FeOsRhGe in F-43m was studied in DFT-PBEsol, where its elastic stiffness c12 equals 217.0 GPa, its elastic stiffness c44 equals 111.1 GPa, its largest atomic spin magnetic moment equals 2.985 μB, its ν<sub>H</sub> equals 0.354, its v<sub>L</sub> (polycrystal) equals 5.219 km s⁻¹ and its transverse wave speed c<sub>T</sub> in a polycrystalline solid equals 2.484 km s⁻¹. Ru2SiP in P4/mmm was studied in PET-MAD-S 1.6 (machine-learned potential), where its elastic stiffness c44 equals 117.1 GPa, its ν<sub>H</sub> equals 0.278, its v<sub>L</sub> (polycrystal) equals 6.930 km s⁻¹, its transverse wave speed c<sub>T</sub> in a polycrystalline solid equals 3.841 km s⁻¹ and its θ<sub>D</sub>^el equals 550.9 K. Within WC, P<sub>2</sub>Sc<sub>3</sub>Se in Immm is found to have a cell volume per atom of 18.7 Å3/atom. GeO<sub>6</sub>SiSn in P312 (-4.5% biaxial strain in the (0001) plane) was studied in N12, where its computed direct band gap equals 3.348 eV.